Computed values

crystal & symmetry & case & functional & remark & result \\
\hline
rutile TiO$_{2}$ & - & titanium-site osmium, net spin 3 μB at charge +1 and 2 μB at charge 0 & hybrid DFT (HSE06) & the carrier changes its orbital on the way; depends on the cell's size; the host also self-traps holes; such barriers missed their lab check, and real ones can be far lower & classical capture barrier from the configuration-coordinate curves (hole capture at charge 0) 0.54 eV; Marcus capture barrier (hole capture at charge 0) 0.57 eV \\
monoclinic HfO$_{2}$ & - & hafnium-site titanium paired with interstitial nitrogen, net spin 0 μB at charge -1 and 1 μB at charge -2, in a metastable form at charge -1 & hybrid DFT (HSE06) & one charge is never the lowest (negative U); such barriers missed their lab check, and real ones can be far lower & classical capture barrier from the configuration-coordinate curves (electron capture at charge -1) 0.14 eV; Marcus capture barrier (electron capture at charge -1) 0.15 eV \\
beta-Ga$_{2}$O$_{3}$ & C2/m & gallium-site iron paired with interstitial hydrogen, on the Ga site with 6 O neighbours at a mean 2.00 Å, net spin 4 μB at charge +2 and 5 μB at charge +1 & HISS & the pair isn't bound at some charges; such barriers missed their lab check, and real ones can be far lower & classical capture barrier from the configuration-coordinate curves (electron capture at charge +2) 1.93 eV \\
wurtzite ZnO & P63mc & Au on Zn's site, net spin 1 μB at charge 0 and 0 μB at charge -1 & DD-r²SCAN & such barriers missed their lab check, and real ones can be far lower & classical capture barrier from the configuration-coordinate curves (electron capture at charge 0) 0.05 eV; Marcus capture barrier (electron capture at charge 0) 0.07 eV; Marcus capture barrier (hole capture at charge -1) 0.27 eV \\
ZrHfO$_{4}$ & Pc & interstitial nitrogen, net spin 0 μB at charge +1 and 1 μB at charge 0 & hybrid DFT (HSE06) & one vibration describes it poorly; from an extrapolated curve; such barriers missed their lab check, and real ones can be far lower & classical capture barrier from the configuration-coordinate curves (electron capture at charge +1) 0.05 eV \\
4H-SiC & P6$_{3}$mc & carbon-site phosphorus paired with a carbon-site vacancy, on the hexagonal site of C and the hexagonal site of C, net spin 1 μB at charge 0 and 0 μB at charge -1 & DD-r²SCAN & one charge is never the lowest (negative U); the carrier changes its orbital on the way; from an extrapolated curve; such barriers missed their lab check, and real ones can be far lower & classical capture barrier from the configuration-coordinate curves (hole capture at charge -1) 1.97 eV \\
MgO & Fm$\bar{3}$m & magnesium-site palladium, net spin 2 μB at charge 0 and 1 μB at charge -1 & DFT (r2SCAN) & from an extrapolated curve; such barriers missed their lab check, and real ones can be far lower & classical capture barrier from the configuration-coordinate curves (electron capture at charge 0) 0.10 eV \\
wurtzite AlN & P6$_{3}$mc & aluminum-site molybdenum, net spin 4 μB at charge -1 and 5 μB at charge -2 & DD-r²SCAN & such barriers missed their lab check, and real ones can be far lower & classical capture barrier from the configuration-coordinate curves (electron capture at charge -1) 0.00 eV; Marcus capture barrier (electron capture at charge -1) 0.00 eV \\
beta-Si$_{3}$N$_{4}$ & - & silicon-site boron paired with a nitrogen-site vacancy, on the N site with 3 Si neighbours at a mean 1.73 Å, net spin 0 μB at charge 0 and 1 μB at charge -1 & hybrid DFT (HSE06) & one charge is never the lowest (negative U); from an extrapolated curve; such barriers missed their lab check, and real ones can be far lower & classical capture barrier from the configuration-coordinate curves (electron capture at charge 0) 0.01 eV \\
diamond cubic Si & Fd-3m & Al on Si's site next to Se on Si's site, net spin 0 μB at charge +1 and 1 μB at charge 0 & HISS & from an extrapolated curve; such barriers missed their lab check, and real ones can be far lower & classical capture barrier from the configuration-coordinate curves (electron capture at charge +1) 0.18 eV \\
A-type La$_{2}$O$_{3}$ & - & lanthanum-site titanium, net spin 0 μB at charge -1 and 1 μB at charge -2 & DFT (r2SCAN) & the spin is unsure; a lower electronic state was found; from an extrapolated curve; such barriers missed their lab check, and real ones can be far lower & classical capture barrier from the configuration-coordinate curves (electron capture at charge -1) 0.15 eV; Marcus capture barrier (electron capture at charge -1) 0.15 eV \\
monoclinic ZrO$_{2}$ & - & zirconium-site gold, net spin 1 μB at charge -2 and 0 μB at charge -3, in a metastable form at charge -2 & HISS & it has rearranged away from the named sites; one vibration describes it poorly; the host also self-traps holes; such barriers missed their lab check, and real ones can be far lower & classical capture barrier from the configuration-coordinate curves (hole capture at charge -3) 1.88 eV; Marcus capture barrier (hole capture at charge -3) 0.48 eV \\
zinc-blende GaAs & F-43m & interstitial Pt, net spin 1 μB at charge +1 and 0 μB at charge 0 & HISS & from an extrapolated curve; such barriers missed their lab check, and real ones can be far lower & classical capture barrier from the configuration-coordinate curves (hole capture at charge 0) 0.04 eV \\
wurtzite GaN & - & nitrogen-site phosphorus paired with gallium-site scandium, net spin 1 μB at charge +1 and 0 μB at charge 0 & DD-r²SCAN & the pair isn't bound at some charges; such barriers missed their lab check, and real ones can be far lower & classical capture barrier from the configuration-coordinate curves (electron capture at charge +1) 2.49 eV \\
tetragonal rutile SnO$_{2}$ & - & tin-site rhodium, net spin 1 μB at charge 0 and 0 μB at charge -1 & DFT (r2SCAN) & such barriers missed their lab check, and real ones can be far lower & classical capture barrier from the configuration-coordinate curves (electron capture at charge 0) 0.10 eV; Marcus capture barrier (electron capture at charge 0) 0.10 eV; classical capture barrier from the configuration-coordinate curves (hole capture at charge -1) 0.46 eV; Marcus capture barrier (hole capture at charge -1) 0.43 eV \\
InGaZnO4 & P2/m & Mg on Zn's site next to a vacancy of In, with its cations ordered, on the In site with 6 O neighbours at a mean 2.19 Å, net spin 1 μB at charge -2 and 0 μB at charge -3 & HISS & the same atoms are lower as another defect; the pair isn't bound at some charges; from an extrapolated curve; such barriers missed their lab check, and real ones can be far lower & classical capture barrier from the configuration-coordinate curves (hole capture at charge -3) 0.14 eV \\
quartz (SiO$_{2}$) & P3$_{2}$21 & silicon-site tin paired with interstitial hydrogen, net spin 1 μB at charge 0 and 0 μB at charge -1 & HISS & it has rearranged away from the named sites; the carrier changes its orbital on the way; from an extrapolated curve; such barriers missed their lab check, and real ones can be far lower & classical capture barrier from the configuration-coordinate curves (electron capture at charge 0) 1.36 eV \\
zinc blende CdTe & - & cadmium-site niobium, net spin 1 μB at charge +2 and 2 μB at charge +1 & HISS & such barriers missed their lab check, and real ones can be far lower & classical capture barrier from the configuration-coordinate curves (electron capture at charge +2) 1.83 eV; Marcus capture barrier (electron capture at charge +2) 1.87 eV; classical capture barrier from the configuration-coordinate curves (hole capture at charge +1) 0.08 eV; Marcus capture barrier (hole capture at charge +1) 0.08 eV \\
bixbyite In2O3 & Ia-3 & Te on O's site, net spin 1 μB at charge +3 and 0 μB at charge +2, in a metastable form at charge +2 & DD-r²SCAN & it has rearranged away from the named sites; one charge is never the lowest (negative U); from an extrapolated curve; such barriers missed their lab check, and real ones can be far lower & classical capture barrier from the configuration-coordinate curves (electron capture at charge +3) 0.05 eV \\
α-Al2O3 & R-3c & As on Al's site, net spin 1 μB at charge -3 and 0 μB at charge -4, in a metastable form at charge -4 & HISS & one charge is never the lowest (negative U); an unsure charge correction; such barriers missed their lab check, and real ones can be far lower & classical capture barrier from the configuration-coordinate curves (electron capture at charge -3) 0.05 eV; Marcus capture barrier (electron capture at charge -3) 0.04 eV \\